Calculated properties

Formula  Case  Functional  Remark  Result
amorphous InGaZnO4 cooled from the melt at 3 K/ps  O atom (bonded to 1 In and 2 Zn; to 2 In and 2 Zn without the defect; 2.57 Å from the defect) at an O vacancy (charge +2; the missing O was bonded to 2 In and 1 Ga; nearest metals In at 2.5 Å, In at 2.6 Å, Ga at 2.6 Å, Ga at 3.2 Å and Zn at 3.2 Å)  HSE06 on r²SCAN geometries  such values missed their lab check; a learned potential made the glass  C_Q(¹⁷O) 4.30 MHz
bare Mo(110) slab  C atom (bonded to H, 2 C and Ru; one of 4 alike) of intact adsorbed (benzene)(1,3-cyclohexadiene)ruthenium, adsorbed at a surface density of 0.89 × 10¹⁴ per cm²  r²SCAN ΔSCF on r²SCAN+rVV10 geometries  not checked against measurements; partly dissociated, with a bond stretched by over 18%  core-level C 1s binding-energy shift (relative to C bonded to H, 2 C and Ru in gaseous Ru(C6H6)(chd), 1.43, 1.52 and 2.16 Å from its heavy neighbours, after adding the adsorbate-free surface's work function) -0.03 eV; initial-state part of the C 1s shift (relative to C bonded to H, 2 C and Ru in gaseous Ru(C6H6)(chd), 1.43, 1.52 and 2.16 Å from its heavy neighbours, after adding the adsorbate-free surface's work function) 2.17 eV; final-state (screening) part of the C 1s shift (relative to C bonded to H, 2 C and Ru in gaseous Ru(C6H6)(chd), 1.43, 1.52 and 2.16 Å from its heavy neighbours, after adding the adsorbate-free surface's work function) -2.20 eV